Calculated properties

Formula, System, Theory, Remark, "Binding energy of H referenced to interstitial H (5.7 Å into the amorphous Si3N4), Fermi energy at the CBM of Al0.25Ga0.75N, positive = bound [eV]"
an N dangling bond (backed by two Si) with added H near the interface of Si3N4 on the polar faces of Al0.25Ga0.75N, "5.4 Å into the amorphous Si3N4 from interface 1, the metal face, (0001), of Al0.25Ga0.75N against Si3N4", DFT-r2SCAN, one site in one model; a lower structure may be missing; the defect moves or rebonds away from this site; not checked against measurements, 0.25